1. CaIr2O6 (space group P-31m), (11-20) surface, 5.2 Å film: PBEsol electronic density of states near the Fermi level (within about 0.2 eV) 0.626 states/eV per atom, maximum site-projected spin moment 0.000 μ_B
2. La6CO5 (space group C2/m), (010) surface, 10.9 Å film: HSE06 electronic density of states near the Fermi level (within about 0.2 eV) 0.494 states/eV per atom
3. Fe2Si (space group P-3m1): SOGGA electronic density of states near the Fermi level (within about 0.2 eV) 0.588 states/eV per atom, degree of spin polarisation around EF 51.44 %, maximum site-projected spin moment 2.530 μ_B
4. hexagonal UPdSn (space group P6_3/mmc): HISS electronic density of states near the Fermi level (within about 0.2 eV) 0.272 states/eV per atom, degree of spin polarisation around EF -7.54 %, maximum site-projected spin moment 2.505 μ_B [experiment: UPdSn (GaGeLi type, P63mc): ordered moment 2 μB (for U, approximate value)]